Simulation summary

trigonal ordered Sn0.25Si0.25Ge0.5 (space group P3m1)
functional: optB88-vdW
remark: doubtful: it includes the strain energy of another functional's geometry
formation energy: 0.09 eV per atom

orthorhombic Na2LiS3 (space group Amm2), under biaxial strain of +2% in the (001) plane, other dimensions fixed
functional: GGA-PBE
calculated band gap: 0.63 eV

cubic NaBaIn3P4 (space group P-43m)
functional: GGA-PBE
average volume per atom: 29.9 Å^3/atom

tetragonal bismuth(III) oxybromide, -0.75% uniaxial strain parallel to [100]
functional: r2SCAN+D3(BJ)
remark: without LO-TO splitting
maximum zone-center phonon frequency (no LO-TO splitting): 476 cm^-1